{"compound": "Si2N2O", "space_group": "Cmc21", "system": "Al on Si's site next to a vacancy of N, in its lowest form at each charge", "method": "HSE06", "remark": "the pair may not be bound; not checked against measurements", "variation in defect formation energy with Fermi level at the top of the valence band, charge state -2, isotropic volume change of -1.5% [meV]": 141, "variation in defect formation energy with Fermi level at the top of the valence band, charge state -2, isotropic volume change of +1.5% [meV]": -141, "formation enthalpy change of the defect in charge state -2 with -2% equibiaxial strain in the (001) plane, Fermi energy at the valence-band edge [meV]": 597, "formation enthalpy change of the defect in charge state -2 with +2% equibiaxial strain in the (001) plane, Fermi energy at the valence-band edge [meV]": -625, "ΔE^f (q = -2, EF = Ev, σ ∥ [100], ε = -1%) [meV]": 109, "ΔE^f (q = -2, EF = Ev, σ ∥ [100], ε = +1%) [meV]": -128}
{"compound": "3C-SiC", "space_group": "F-43m", "system": "Al on Si's site next to B on C's site, in its lowest form at each charge", "method": "HSE06", "remark": "the pair may not be bound; not checked against measurements", "variation in defect formation energy with Fermi level at the top of the valence band, charge state -2, isotropic volume change of -1.5% [meV]": 201, "variation in defect formation energy with Fermi level at the top of the valence band, charge state -2, isotropic volume change of +1.5% [meV]": -200, "ΔEf at -2% biaxial strain in the (001) plane, lowest-energy defect orientation, q = -2, EF = E_VBM [meV]": 169, "ΔEf at +2% biaxial strain in the (001) plane, lowest-energy defect orientation, q = -2, EF = E_VBM [meV]": -668, "strain-induced shift in formation energy for the lowest-energy defect orientation, uniaxial stress along [110], -1% strain, q = -2, EF = E_VBM [meV]": -50, "strain-induced shift in formation energy for the lowest-energy defect orientation, uniaxial stress along [110], +1% strain, q = -2, EF = E_VBM [meV]": -179}
{"compound": "monoclinic gallium oxide", "system": "nearest-neighbor Ga_i–C_O pair, charge-state-specific ground-state geometry", "method": "HSE06", "remark": "not checked against measurements", "variation in defect formation energy with Fermi level at the top of the valence band, charge state +3, isotropic volume change of -1.5% [meV]": 364, "variation in defect formation energy with Fermi level at the top of the valence band, charge state +3, isotropic volume change of +1.5% [meV]": -358, "formation enthalpy change of the defect in charge state +3 with -2% equibiaxial strain in the (001) plane, Fermi energy at the valence-band edge [meV]": 874, "formation enthalpy change of the defect in charge state +3 with +2% equibiaxial strain in the (001) plane, Fermi energy at the valence-band edge [meV]": -607, "ΔE^f (q = +3, EF = Ev, σ ∥ [100], ε = -1%) [meV]": 123, "ΔE^f (q = +3, EF = Ev, σ ∥ [100], ε = +1%) [meV]": -132}
{"compound": "alpha-alumina", "space_group": "R-3c, rhombohedral", "system": "Ta_i, charge-state-specific ground-state geometry", "method": "HSE06", "remark": "the supercell may bias an open shell's anisotropy; not checked against measurements", "variation in defect formation energy with Fermi level at the top of the valence band, charge state +1, isotropic volume change of -1.5% [meV]": 554, "variation in defect formation energy with Fermi level at the top of the valence band, charge state +1, isotropic volume change of +1.5% [meV]": -544, "formation enthalpy change of the defect in charge state +1 with -2% equibiaxial strain in the (001) plane, Fermi energy at the valence-band edge [meV]": 1198, "formation enthalpy change of the defect in charge state +1 with +2% equibiaxial strain in the (001) plane, Fermi energy at the valence-band edge [meV]": -928, "ΔE^f (q = +1, EF = Ev, σ ∥ [100], ε = -1%) [meV]": 203, "ΔE^f (q = +1, EF = Ev, σ ∥ [100], ε = +1%) [meV]": -173}